Simulation summary

With r2SCAN and HSE06, we obtain for monoclinic Ag2ZnF5 (Cc) (remark: has imaginary modes) an ε∞ of 6.27, a RI of 2.50, a linear birefringence of 1.175, a R (below Eg) of 0.184, an electronic polarisability of 16.5 Å³ per formula unit and a highest LO frequency of the IR-active modes of 517 cm^-1. With DFT-r2SCAN, we obtain for CsBeF3 (Pnma) an ε∞ of 1.97, an ε_ion of 3.10, a RI of 1.40, a linear birefringence of 0.002, a R (below Eg) of 0.028 and an electronic polarisability of 5.33 Å³ per formula unit. With DFT-r2SCAN, we obtain for cubic Na3SbO3 (I-43m) an ε∞ of 3.23, an ε_ion of 3.28, a RI of 1.80, a linear birefringence of 0.000, a R (below Eg) of 0.081 and an electronic polarisability of 10.8 Å³ per formula unit. With DFT-r2SCAN, we obtain for triclinic LiLa2VO6 (P-1) an ε∞ of 3.91, an ε_ion of 10.7, a RI of 1.98, a linear birefringence of 0.067, a R (below Eg) of 0.108 and an electronic polarisability of 16.4 Å³ per formula unit. Calculations on Ba3Sc2S6 (I4/mmm) with r2SCAN and r2SCAN+rVV10 yield an ε∞ of 5.28, an ε_ion of 10.5, a RI of 2.30, a linear birefringence of 0.155, a R (below Eg) of 0.155 and an electronic polarisability of 42.3 Å³ per formula unit. With DFT-r2SCAN, we obtain for triclinic AgScCr2O8·2H2O (P-1) an ε∞ of 4.07, an ε_ion of 7.27, a RI of 2.02, a linear birefringence of 0.198, a R (below Eg) of 0.114 and an electronic polarisability of 24.2 Å³ per formula unit. Calculations on orthorhombic Na2ZnSn2S6 (Fdd2) with DFT-HSE06 yield an ε∞ of 4.39, a RI of 2.10, a linear birefringence of 0.112, a R (below Eg) of 0.125 and an electronic polarisability of 35.0 Å³ per formula unit. With DFT-HSE06, we obtain for orthorhombic SrCa2Te3 (Immm) an ε∞ of 5.60, a RI of 2.37, a linear birefringence of 0.001, a R (below Eg) of 0.165 and an electronic polarisability of 29.2 Å³ per formula unit. With DFT-HSE06, we obtain for monoclinic tungsten pentafluoride (C2/c) an ε∞ of 2.39, a RI of 1.55, a linear birefringence of 0.110, a R (below Eg) of 0.046 and an electronic polarisability of 6.21 Å³ per formula unit. Calculations on orthorhombic BaCu2HfS4 (I222) with DFT-HSE06 yield an ε∞ of 5.36, a RI of 2.32, a linear birefringence of 0.105, a R (below Eg) of 0.158 and an electronic polarisability of 27.2 Å³ per formula unit. With r2SCAN+U and HSE06, we obtain for V5O12 (C2) an ε∞ of 4.29, an ε_ion of 11.5, a RI of 2.07, a linear birefringence of 0.190, a R (below Eg) of 0.122 and an electronic polarisability of 29.6 Å³ per formula unit. Calculations on Sn(SeO3)2 (Pa-3) with DFT-HSE06 yield an ε∞ of 3.12, a RI of 1.77, a linear birefringence of 0.000, a R (below Eg) of 0.077 and an electronic polarisability of 13.8 Å³ per formula unit. Calculations on triclinic Ag2CuAsO4 (P1) with DFT-r2SCAN yield an ε∞ of 6.28, an ε_ion of 5.20, a RI of 2.51, a linear birefringence of 0.174, a R (below Eg) of 0.185 and an electronic polarisability of 16.4 Å³ per formula unit. Calculations on Sn3GeO5 (P21) with DFT-HSE06 yield an ε∞ of 5.23, a RI of 2.29, a linear birefringence of 0.071, a R (below Eg) of 0.153 and an electronic polarisability of 20.7 Å³ per formula unit. Calculations on AgSCN (C2/c) with DFT-r2SCAN yield an ε∞ of 4.41, an ε_ion of 6.44, a RI of 2.10, a linear birefringence of 0.385, a R (below Eg) of 0.126 and an electronic polarisability of 9.08 Å³ per formula unit. With r2SCAN+U and HSE06, we obtain for LiNbO3-type nickel titanate an ε∞ of 5.19, an ε_ion of 16.4, a RI of 2.28, a linear birefringence of 0.136, a R (below Eg) of 0.152 and an electronic polarisability of 7.03 Å³ per formula unit.